Ca2GeAs2 in P2_1/c, monoclinic
functional: DFT (r2SCAN)
mean Bader charge on calcium atoms: 1.43 e
mean Bader charge on germanium atoms: -0.08 e
mean Bader charge on arsenic atoms: -1.39 e